First-principles data

[HSE06] As2 Ga1 In2 P1 (space group Pm, No. 6) (remark: doubtful: it includes the strain energy of another functional's geometry): ΔE_mix vs. Pm In3PAs2 and Pm Ga3PAs2 = 19.39 meV per atom